intermetallic Fe2AuAl in I4/mmm, no. 139 by r2SCAN meta-GGA -> unscreened Drude ħω_p 5.71 eV, unscreened plasma energy (minimum over polarisation directions) 5.63 eV, lowest-energy plasmon 16.08 eV, localised surface plasmon Q factor (−ε1/ε2) for 633 nm light 0.43, solar absorptance of an opaque sample 38 %, daylight transmission at 10 nm thickness 29 %
intermetallic Hf2Pt4Zn3 in C2/m, no. 12 by r2SCAN meta-GGA -> unscreened Drude ħω_p 4.09 eV, unscreened plasma energy (minimum over polarisation directions) 2.83 eV, lowest-energy plasmon 15.09 eV, solar absorptance of an opaque sample 44 %, daylight transmission at 10 nm thickness 22 %, width of the hyperbolic frequency range 0.00 eV